{"formula": "bare W(110)", "case": "reaction AlMe2(OiPr) → AlC4H10O* + CH3* (AlMe2(OiPr) = isopropoxodimethylaluminium) at a full inhibitor layer of butanethiol (bound by BuSH → C4H9S* + ½ H2; 6.1 per nm²), less one molecule per cell,, 1.48 nm² cell, gas at 10 Pa", "xc": "transition-state theory on optB88-vdW//r2SCAN+rVV10", "remark": "not checked against measurements; from a constrained structure, not a true saddle; the inhibitors move aside, over an unknown barrier; the product can fall back, so it assumes a further step that takes 1 s; the reference layer relaxed to a lower form; the top may be a constrained point on the way into the layer; with estimated vibrations", "log10 of net reaction events per site per second at 150 °C, disregarding competing reactions": -13.1, "log10 of net reaction events per site per second at 250 °C, disregarding competing reactions": -13.7, "log10 of net reaction events per site per second at 350 °C, disregarding competing reactions": -14.0}
{"formula": "clean (0001) facet of Ru", "case": "reaction Hf(NMe2)4 → C8H23HfN4* + H* (by C-H scission; Hf(NMe2)4 = tetrakis(dimethylamido)hafnium) at a full inhibitor layer of CF3C2H4SH (bound by CF3C2H4SH → C3H4SF3* + ½ H2; 5.7 per nm²), surface cell area 1.57 nm², p = 10 Pa", "xc": "transition-state theory on optB88-vdW//r2SCAN+rVV10", "remark": "not checked against measurements; a surface atom is drawn up, over an unknown barrier; from a constrained structure, not a true saddle; the final products' energy is unknown; with estimated vibrations", "log10 of net reaction events per site per second at 150 °C, disregarding competing reactions": -62.2, "log10 of net reaction events per site per second at 250 °C, disregarding competing reactions": -51.6, "log10 of net reaction events per site per second at 350 °C, disregarding competing reactions": -44.4}
{"formula": "clean (111) facet of Cu", "case": "reaction Hf(MeCp)2Me2 → Hf(MeCp)2Me* + Me* (Hf(MeCp)2Me2 = dimethylbis(methylcyclopentadienyl)hafnium), surface cell area 1.48 nm², p = 10 Pa", "xc": "transition-state theory on r2SCAN+rVV10", "remark": "this method missed its lab check on sticking probabilities; the product can fall back, so it assumes a further step that takes 1 s", "log10 of net reaction events per site per second at 150 °C, disregarding competing reactions": -1.2, "log10 of net reaction events per site per second at 250 °C, disregarding competing reactions": -3.3, "log10 of net reaction events per site per second at 350 °C, disregarding competing reactions": -5.0, "log10 of net reaction events per site per second at 450 °C, disregarding competing reactions": -6.3}
{"formula": "NH₂-terminated α-cristobalite SiO₂(101) (4.9 NH₂/nm²)", "case": "reaction N-H* + HfCp(NMe2)3 → N-Hf(C5H5)(NMe2)2* + HNMe2 (HfCp(NMe2)3 = (cyclopentadienyl)tris(dimethylamido)hafnium), surface cell area 1.63 nm², p = 10 Pa", "xc": "transition-state theory on r2SCAN+rVV10", "remark": "this method missed its lab check on sticking probabilities; the slab has a lower form; the surface is metastable, as it has a lower form", "log10 of net reaction events per site per second at 150 °C, disregarding competing reactions": 0.3, "log10 of net reaction events per site per second at 250 °C, disregarding competing reactions": -0.6, "log10 of net reaction events per site per second at 350 °C, disregarding competing reactions": -1.2, "log10 of net reaction events per site per second at 450 °C, disregarding competing reactions": -1.5}
{"formula": "bare TiN(100) slab", "case": "reaction AlH3(NMe3) → AlH2(NMe3)* + H* (AlH3(NMe3) = trihydrido(trimethylamine)aluminium), surface cell area 1.16 nm², p = 10 Pa", "xc": "transition-state theory on rev-vdW-DF2//r2SCAN+rVV10", "remark": "this method missed its lab check on sticking probabilities; its electronic state is in doubt; the product can fall back, so it assumes a further step that takes 1 s; with estimated vibrations", "log10 of net reaction events per site per second at 150 °C, disregarding competing reactions": -11.1, "log10 of net reaction events per site per second at 250 °C, disregarding competing reactions": -9.1, "log10 of net reaction events per site per second at 350 °C, disregarding competing reactions": -7.8, "log10 of net reaction events per site per second at 450 °C, disregarding competing reactions": -8.0}
{"formula": "amorphous HfO₂ surface with an OH density of 6.7 nm⁻²", "case": "reaction [C4H10O3Si]H* + Hf(NMe2)4 → [C4H10O3Si]Hf(NMe2)3* + HNMe2 (Hf(NMe2)4 = tetrakis(dimethylamido)hafnium) at a full inhibitor layer of butyltrihydroxysilane (bound by Si(nBu)(OH)3 + OH* → SiC4H11O3* + H2O; 4.2 per nm²), surface cell area 1.19 nm², p = 10 Pa", "xc": "transition-state theory on ωB97M-V//r2SCAN+rVV10", "remark": "not checked against measurements; one patch of a glass that a learned potential made; the reference layer relaxed to a lower form; with estimated vibrations", "log10 of net reaction events per site per second at 150 °C, disregarding competing reactions": -0.4, "log10 of net reaction events per site per second at 250 °C, disregarding competing reactions": -1.5, "log10 of net reaction events per site per second at 350 °C, disregarding competing reactions": -2.2}
{"formula": "Si₀.₅Ge₀.₅(100)-(2×1) slab with one H adsorbed on each atom of the surface dimers", "case": "reaction Ge-H* + Si3H8 → Ge-SiH3* + SiH3(SiH3), surface cell area 1.22 nm², p = 10 Pa", "xc": "transition-state theory on r2SCAN+rVV10", "remark": "this method missed its lab check on sticking probabilities; one random arrangement of the alloy; with estimated vibrations", "log10 of net reaction events per site per second at 150 °C, disregarding competing reactions": -21.1, "log10 of net reaction events per site per second at 250 °C, disregarding competing reactions": -17.3, "log10 of net reaction events per site per second at 350 °C, disregarding competing reactions": -14.6, "log10 of net reaction events per site per second at 450 °C, disregarding competing reactions": -12.6}